Simulation summary

EAM (force field) gives the (1 0 0) surface plane of tetragonal AgCuAl intermetallic (#107) (4.7 Å thick) a surface energy of 1.27 J/m².
GGA-PBEsol gives the La_Y defect (10-fold site) in tetragonal Y5Ir3 intermetallic (#130) (substituted fraction x = 1/20) a density of states within about 0.4 eV of the Fermi level of 0.678 states/eV per atom.
GGA-PBEsol predicts that the (001) surface of CoPtGeSi (P21) (11.0 Å film) has a mean distance to the nearest neighbour of 2.359 Å, a distance between the film's outermost nuclei of 9.060 Å and a shortest distance between two atoms of 2.304 Å.
PBE+D3(BJ) predicts that the S_Te^{×} defect in orthorhombic ordered W0.5Mo0.5S1.5Te0.5 (#44) (calculated in a cell of 24 atoms) has a calculated widest gap near the Fermi level of 0.541 eV and a calculated gap between filled and empty levels of 0.541 eV.
RPBE gives the V_Fe^{×} defect in monoclinic KFeSe2 (potassium iron selenide) (#15) (32-atom supercell, referenced to the pure elements) (remark: doubtful: it includes the strain energy of another functional's geometry) a formation energy of 2.28 eV.
DFT-LDA gives tetragonal ordered AgSbTe1.5Se0.5 (#139) a density of states within about 0.4 eV of the Fermi level of 0.419 states/eV per atom.
GGA-PBE gives TaNbSe2Te2 (P-6m2) (remark: doubtful: it includes the strain energy of another functional's geometry) a formation energy of -0.54 eV per atom.
MS2 gives the Pd_Ir defect in orthorhombic TaIrSi (tantalum iridium silicide) (#62) (substituted fraction x = 1/8) a density of states within about 0.4 eV of the Fermi level of 0.325 states/eV per atom.